compound, space group, system, method, result
Al2InP3, I-4m2, at 2 GPa, PET-OMAD-S (machine-learned potential), atomic volume 21.4 Å³/atom
antifluorite magnesium methanide, -, +1.5% biaxial strain in the (001) plane, BLYP, frequency of the lowest Γ-point optical mode (negative values denote imaginary frequencies) 338.6 cm^-1
Co3TaTi4, P4/mmm, -0.8% uniaxial strain along [110], WC, density of states N(E) averaged over approximately EF ± 0.2 eV 1.059 states/eV per atom
GeSi2, P-3m1, at 1 GPa, vdW-DF3-opt2, atomic volume 20.8 Å³/atom
AsCoLa, I41md, -, AM05+SOC, density of states N(E) averaged over approximately EF ± 0.2 eV 1.025 states/eV per atom; maximum local spin moment 0.300 Bohr magnetons; maximum absolute local orbital moment 0.033 Bohr magnetons
Bi2BrO4Tm, P4/mmm, +1.5% biaxial strain in the (001) plane, v2-sregTM, density of states N(E) averaged over approximately EF ± 0.2 eV 0.649 states/eV per atom; spin polarization P close to the Fermi level -100 %; maximum local spin moment 1.912 Bohr magnetons
MgS4SeZn4, R3m, -, LC-ωPBE, calculated bandgap 7.61 eV
BaPt2Zn2, I4/mmm, at 3 GPa, HISS, density of states N(E) averaged over approximately EF ± 0.2 eV 0.255 states/eV per atom